First-principles data

| Crystal | Space group | Functional | Calculated max. energy gap near EF [eV] | Calculated energy gap between occupied and unoccupied states [eV] | measured |
|---|---|---|---|---|---|
| 2H-SnS2 | P-3m1 | LMBJ | 2.267 | 2.267 | band gap = 2.31 eV |